First-principles data

compound; symmetry; case; functional; result
PtPdGe2; Pmc2_1, #26; -; DFT (r2SCAN); cell volume per atom 16 A^3/atom
Ag2CuO3; C2/c, #15; -; DFT (PBEsol); "shortest Cu nearest-neighbour distance 1.895 Å; maximum distance from Cu to its first-shell neighbors 1.914 Å"
Sc5AlN6; C2/m, #12; -1% uniaxial strain along [100]; DFT (PBE); cell volume per atom 11 A^3/atom
Cs4NaLiSb2Cl12; I4/mmm; -; AM05; theoretical direct band gap 1.051 eV
PbLa2TiO6; R-3; -; DFT (PBEsol); cell volume per atom 15 A^3/atom
Zr4Hf3N7; C2/m, #12; +3% biaxial strain in the (001) plane, other dimensions held; MACE-MPA-0 (machine-learned potential); "energy difference ΔE with respect to the unstrained lattice 36.29 meV/atom; average in-plane stress (tensile positive) 14.99 GPa"
AlBNP; P3m1, #156; -3% biaxial strain in the (0001) plane; DFT (PBEsol); theoretical bandgap 0.6 eV
Ag3Cu9Sn4; Pm, #6; +4.5% uniaxial strain along [001]; PBE+D3(BJ); density of electronic states g(E) within roughly 0.4 eV on either side of the Fermi level 0.275 states/eV per atom